According to DFT (r2SCAN), Ni₆CaGe₄ (P-6m2, #187) has a reflectance at a wavelength of 450 nm of 44 %, a reflectance at a wavelength of 550 nm of 54 %, a reflectance at a wavelength of 633 nm of 56 % and a reflectance at a wavelength of 650 nm of 56 %. At the DFT (r2SCAN) level, IrCdBiO₆ (P-31c, #163) shows a nearest-neighbour Ir–O distance of 1.93 Å, a nearest-neighbour Bi–O distance of 2.18 Å and a nearest-neighbour Cd–O distance of 2.32 Å. According to DFT (r2SCAN), GaZnAu (F-43m, #216) has a Fermi-level density of states g(EF) in the presence of SOC of 0.33 per eV per atom. According to DFT (r2SCAN), GaIrCoMg (F-43m, #216) has an average Bader charge of Mg of 1.61 e, an average Bader charge of Co of -0.20 e, an average Bader charge of Ir of -1.81 e and an average Bader charge of Ga of 0.41 e. At the DFT (r2SCAN) level, SrRu2B2 (I4/mmm) shows a ρλ along the worst axis of 98.8 ×10⁻¹⁶ Ω m². According to DFT (r2SCAN), GaPt₂Sc₂Ge₃ (Cm, #8) has an ε′(633 nm) of 6.4 and an imaginary part of the dielectric constant at a wavelength of 633 nm of 23. At the r²SCAN+rVV10 shifted to the HSE06 gap level, MnMgTe₄ (P2₁/c, #14) shows a calculated offset of the absorption onset above the band gap of 0.33 eV, a threshold energy for direct absorption of 10 per micrometer of 1.90 eV, a direct-transition absorption coefficient α(589 nm) of 22 per μm and an ideal solar cell efficiency η (thickness L = 0.5 μm, direct absorption) of 23.7 %. At the DFT (r2SCAN) level, Zn₁₁Mg₃ (Immm, #71) shows a bare intraband plasma frequency ħω_p of 7.69 eV, a minimum Drude plasma frequency over polarization directions of 7.43 eV, a lowest plasmon energy of 11.98 eV, a −ε′/ε″ (633 nm) of 0.76, a solar-weighted absorptance of an optically thick sample of 18 % and a T_vis of a 10 nm film of 12 %. At the DFT (r2SCAN) level, SnGaV₄ (P4/mmm, #123) shows a magnetization M of 0.00 μ_B/atom. According to r²SCAN with spin–orbit coupling, C₆H₄BF₃O₂ (P-1, #2) has a band gap Eg including spin-orbit coupling (r2SCAN) of 3.84 eV. At the r²SCAN+rVV10 level, Li₂HfB₂O₆ (P-3, #147) shows a mh (∥ ab) of 2.3 mₑ. According to r²SCAN+rVV10 shifted to the HSE06 gap, ReLiKBr₆ (P-31c, #163) has an index of refraction at 589 nm for light polarized perpendicular to the c-axis of 2.03 and a refractive index nc at 589 nm of 1.99. According to r²SCAN+rVV10, CuBrCl₃ (P-1, #2) has a nearest-neighbour Cu–Cl distance of 2.15 Å and a distance between nearest bromine atoms of 2.36 Å. At the DFT (r2SCAN) level, Al₅La₃O₁₂ garnet shows an average electron effective mass of 1.20 mₑ. According to DFT (r2SCAN), RbNF₆ (R-3, #148) has a volume per atom of 13.5 Å³/atom. At the DFT (r2SCAN) level, RuMo2S4 (P-1) shows a volume per atom of 19.6 Å³/atom.